| crystal | symmetry | case | experiment | theory | remark | result |
|---|---|---|---|---|---|---|
| AgCu2GaS4 | I-42m | - | - | r²SCAN | - | 300 K lattice-scattering resistivity in the basal plane 44.85 μΩ cm; phonon-limited resistivity along the c axis at room temperature 49.26 μΩ cm; λe-ph 0.400; electronic mean free path ℓ at room temperature 4.628 nm |
| Cd3Zn2S3Se2 | R3m | - | - | PBEsol | without LO-TO splitting | highest phonon wavenumber at q = 0 (without LO–TO splitting) 325 cm^-1 |
| BeCdSe2 | Cm | - | - | HSE06 | - | computed lowest direct bandgap 2.470 eV |
| FrScO2 | P63/mmc | - | - | HSE03+SOC | - | average volume per atom 16.8 Å^3/atom |
| Li3IrO4 | Cmmm | - | - | SevenNet-l3i5 (machine-learned potential) | not the ground state; without LO-TO splitting | highest phonon wavenumber at q = 0 (without LO–TO splitting) 683 cm^-1 |
| Al4NAs3 | Amm2 | biaxial ε∥ = +3%, (010) plane | - | PET-OMAD-S (machine-learned potential) | - | min. optical phonon freq. at Γ (imag. as negative) -121.8 cm^-1 |
| Sr5Se4Te | Immm | - | - | AM05 | - | average volume per atom 31.5 Å^3/atom |
| V4GaGe | P4/mmm | - | - | SevenNet-l3i5 (machine-learned potential) | - | average volume per atom 13.9 Å^3/atom |
| Cd3Pd3Zn2 | Immm | - | - | PET-MAD-S 1.6 (machine-learned potential) | - | θD^el 241.2 K |
| InAl3P3As | P3m1 | - | - | PBEsol | - | formation energy from the elements -0.43 eV/atom |
| Li2MgGeSeS3 | P1 | - | - | PBEsol | - | aggregate shear-wave velocity VS 2.351 km s⁻¹; θD^el 282.4 K |
| omega-phase Nb | - | - | - | r²SCAN+SOC | - | average DOS within approximately ±0.2 eV of the Fermi level 0.944 states/eV per atom; mean magnitude of the group velocity on the Fermi surface 4.680 10⁵ m/s |
| Ta2WCo | Fm-3m | - | - | PBEsol | - | average volume per atom 15.3 Å^3/atom |
| ZnAg3Zr4Bi4 | I4mm | - | - | PET-OMat-S (machine-learned potential) | - | C44 30.80 GPa; Poisson's ratio (Hill) 0.324; polycrystalline longitudinal sound velocity 3.252 km s⁻¹; aggregate shear-wave velocity VS 1.659 km s⁻¹; θD^el 192.4 K |
| AgMgZn4 | P-6 | - | - | PBEsol | - | bulk modulus 74 GPa |
| BaSrOsH6 | F-43m | - | - | HSE06 | - | computed band gap 3.37 eV |
| Au7Cu | Fm-3m | - | - | EAM (force field) | - | bulk modulus 165 GPa |
| Na2LiAg3C6 | R32 | - | - | r²SCAN | - | directionally averaged hole effective mass (harmonic mean) 1.573 m₀; maximum zone-centre vibrational frequency of the computational cell 2011 cm^-1; formation energy referenced to the P-6m2 phases of LiAgC2 and NaAgC2 2.670 meV per atom |
| Cd2Mg2S3Te | R3m | - | - | HSE06 | - | computed band gap 1.15 eV |
| IrRhAgGa | F-43m | - | - | optB86b-vdW | - | average DOS within approximately ±0.2 eV of the Fermi level 1.018 states/eV per atom; mean magnitude of the group velocity on the Fermi surface 3.557 10⁵ m/s |
| Co6Zn3Sn2Pb | Immm | - | - | MACE-MPA-0 (machine-learned potential) | - | aggregate shear-wave velocity VS 2.288 km s⁻¹; θD^el 319.3 K |
| NaCaBN2 | I-4m2 | - | - | sX-LDA | - | computed band gap 2.31 eV |
| Pt2B | P63/mmc | - | - | PET-OMat-S (machine-learned potential) | without LO-TO splitting | highest phonon wavenumber at q = 0 (without LO–TO splitting) 477 cm^-1 |
| Ba6Te2S3Se | C2 | - | - | PBEsol | doubtful | electron band mass 0.40 m₀ |
| BaCu2Sb2 | P4/nmm | - | - | PBEsol | - | average volume per atom 22.7 Å^3/atom |
| CaMoSe4 | I41/a | lattice parameters set to SrMoSe4 values | - | evGW@r²SCAN | - | computed lowest direct bandgap 1.592 eV |
| AgCuSb | F-43m | - | - | PET-OMat-S (machine-learned potential) | - | formation energy from the elements 0.03 eV/atom |
| W3Ta | Ama2 | - | - | r²SCAN | - | volumetric mass density 18.32 g/cm3; average nearest-neighbor distance 2.621 angstrom; length of lattice vector a 5.098 angstrom; unit-cell parameter b 7.219 angstrom; c lattice constant 7.218 angstrom; Ta-site bond length averaged over the 14 nearest neighbours 2.964 angstrom |
| InGa3Sb4 | R3m | - | - | PBEsol+D3(BJ) | doubtful: it includes the strain energy of another functional's geometry | formation energy from the elements -0.02 eV/atom |
| Nb2Cu | P4/nmm | - | - | PBEsol | - | average volume per atom 15.7 Å^3/atom |
| B1 CaO | - | +0.8% uniaxial deformation along [110] | unstrained CaO (NaCl type, Fm-3m): smallest direct gap = 6.88 eV (single crystal, 2 K, direct gap at X point) | HSE06 | - | computed lowest direct bandgap 5.706 eV |
| KAlSbH | R3m | biaxial ε∥ = -2%, (0001) plane | - | vdW-DF3-opt1 | - | average volume per atom 24.5 Å^3/atom |